{"compound": "ordered Si0.5Ge0.5O2", "space_group": "P1", "system": "P1 ordered phase, 50% dissimilar pairs", "method": "SCAN", "remark": "doubtful: it includes the strain energy of another functional's geometry", "ΔE relative to the P21 configuration [meV per atom]": -16.23}
{"compound": "GeSiN2O", "space_group": "Cc", "system": "Cc ordered phase, 71% dissimilar pairs", "method": "PBE+D3", "remark": "doubtful: it includes the strain energy of another functional's geometry", "ΔE relative to the P21 configuration [meV per atom]": -2.001}